harmonic transition-state theory on RPBE//rev-vdW-DF2 run on transfer of the cyclo[CCHCHCHCH] ligand from adsorbed Ir(cyclo[CCHCHCHCH])(C2H4)2 to the Al/Ir-terminated IrAl(110) surface to leave adsorbed Ir(C2H4)2 (remark: an adsorbate's ring lies on the surface, and has nearly left its metal) finished: log10 of the forward rate constant in s⁻¹ (200 °C) = 8.0, log10 of the forward rate constant in s⁻¹ (300 °C) = 9.0, log10 of the forward rate constant in s⁻¹ (400 °C) = 9.8
LAK on r2SCAN geometries run on amorphous InGaO_x (In/Ga = 1/1), O atom (bonded to 2 In and 1 Ga; 3.22 Å from the defect) at an O vacancy (charge 0; the missing O was bonded to 2 In and 1 Ga; nearest metals Ga at 1.6 Å, In at 2.0 Å, In at 2.3 Å, In at 3.6 Å and In at 3.7 Å) (remark: such values missed their lab check; a learned potential made the glass) finished: quadrupole coupling C_Q of ¹⁷O = 3.64 MHz
r2SCAN on r2SCAN+rVV10 geometries run on Si40O70 model of amorphous SiOₓ with x = 1.75, reaction Si-O + HBr → Si-Br + H-O of one molecule with one Si-O bond, for one 1.64 Å Si–O bond selected for low product energy, attacked Si coordinated by 4 O, leaving O by 2 Si, Si–O–Si angle 128° (remark: not checked against measurements; the glass is a bond-switching model) finished: energy of the molecule beside the bond before it reacts (relative to the free gas and the empty glass) = 0.19 eV
r²SCAN run on amorphous indium gallium zinc oxide with an atomic ratio of In:Ga:Zn = 2:1:2, O atom (bonded to 1 In and 2 Ga; 2.79 Å from the defect) at interstitial H (charge -1; as a hydroxyl; nearest metals Ga at 2.3 Å, Ga at 2.5 Å, Ga at 2.6 Å, Zn at 2.6 Å and In at 2.6 Å) (remark: not checked against measurements; a learned potential made the glass; metals trap two of the electrons, and in HSE06 such forms are almost never as stable as charge +1; includes a lasting rearrangement of the glass; without the cell's charged background, about 0.2 eV higher per unit of positive charge; with the core hole its sign may differ) finished: initial-state O 1s binding-energy shift (relative to its element's mean in the defect-free film) = -0.09 eV, initial-state O 1s binding-energy shift (relative to the same atom without the defect) = -0.15 eV
r2SCAN on HSE06 geometries run on HfSiO4 (space group I4_1/amd), Si_Hf-B_Si complex, charge -2, spin 1/2, about Cs symmetry, nucleus: B with 4 O at 1.46 to 1.54 Å, part of the defect, 2.41 Å from the atom with the most spin (remark: in a test radical the isotropic part was over 25% off the all-electron value) finished: isotropic ¹¹B hyperfine coupling a = -0.65 MHz, axial ¹¹B hyperfine coupling b (A∥ = a + 2b) = 0.60 MHz
r²SCAN run on InP (space group F-43m), Si substituting for P at the In core of the full 60° dislocation, Burgers vector 1/2⟨110⟩, line along ⟨110⟩, glide plane (111), core structure: glide set, with a 5/7 ring and a single period, one defect per 16.7 Å of line (remark: not checked against measurements) finished: transition level above the bulk valence band (0/-1, in the bulk) = 0.08 eV
PBEsol on rescaled r2SCAN geometries run on an extra He atom in amorphous Ta36Si14N50, in one cell, at the highest saddle of the easiest endless path, with nearby atoms Ta 1.88, N 1.96, N 1.97, N 1.99, N 2.16, Ta 2.29, Ta 2.41 Å away, without zero-point energy (remark: not checked against measurements; a cell of the glass isn't fully settled; the settled glass's own saddles weren't calculated, which makes the barrier unsure; for H in metallic glasses such barriers are mostly above the measured ones; a learned potential made the glass) finished: activation energy of permeation (per atom, from He gas) = 3.19 eV, activation energy of diffusion = 2.66 eV
rev-vdW-DF2//r2SCAN+rVV10 run on SiHMe3 adsorbed on amorphous HfO2 with 6.7 F per nm², molecular adsorption, coverage 0.84 nm⁻² (remark: not checked against measurements; one small patch, and a learned potential made the glass; the surface is metastable, as it has a lower form) finished: adsorption energy (negative if bound) = -0.75 eV
r²SCAN run on Ru on a Si site at the Σ5 (310)[001] symmetric tilt grain boundary of CaF2-type CoSi2, energetically preferred site, 0.89 nm² of boundary area per solute atom finished: shortest Ru-Si distance from the solute = 2.32 Å, shortest Ru-Co distance from the solute = 2.65 Å, Bader charge of the Ru solute = -0.86 e, Voronoi volume of the Ru solute = 13.2 Å³
HSE06 on r2SCAN geometries run on amorphous GaZnO_x (Ga/Zn = 1/5), Ga atom (bonded to 4 O; 3.76 Å from the defect) at an O vacancy with one H 2.5 Å away (charge -1; as H on metal; the missing O was bonded to 1 Ga and 3 Zn; the metals nearest to the vacant site are Ga at 1.6 Å, Zn at 1.6 Å, Zn at 1.7 Å, Zn at 2.5 Å and Ga at 3.2 Å) (remark: such values missed their lab check; a learned potential made the glass; metals trap two of the electrons, and in HSE06 such forms are almost never as stable as charge +1) finished: quadrupole coupling C_Q of ⁷¹Ga = -12.4 MHz
PBEsol ΔSCF on r2SCAN+rVV10 geometries run on hydroxylated anatase TiO2(001), with 4.7 terminal OH per nm², Cl atom (in AlCl2; bonded to Al; accepting an H bond from O; one of 2 alike) of the adsorbed product of the step O-H* + AlCl3 → O-AlCl2* + HCl, coverage 0.78 per nm² (remark: not checked against measurements; the real surface's full reconstruction is left out; the product may have lower forms) finished: core-level Cl 2p3/2 binding-energy shift (relative to Cl bonded to Al in gaseous AlCl3) = -1.98 eV
r2SCAN on r2SCAN+rVV10 geometries run on a-Nb2O5, reaction Nb-O + H2 → Nb-H + H-O of one molecule with one Nb-O bond, one bond selected for low ETS, r = 3.99 Å, CN(attacked Nb) = 6 O, CN(leaving O) = 2 Nb, θ(Nb–O–Nb) = 55° and 167° relative to the bond (remark: not checked against measurements; a learned potential made the glass; other bonds change too; the search is unsure in glasses with a metal; counted from a lower form of the glass) finished: energy of the molecule beside the bond before it reacts (relative to the free gas and the empty glass) = 0.09 eV